Compound  Case  Functional  Remark  Formation energy for E_F in the middle of the band gap [eV]  Lowest-formation-energy charge state at midgap [e]
cubic aluminum phosphide  K_i, Δμ_i = 0 for all elements, relative to the elemental phases  r²SCAN with HSE06 band edges  a lower state may be missing; not checked against measurements  3.36  1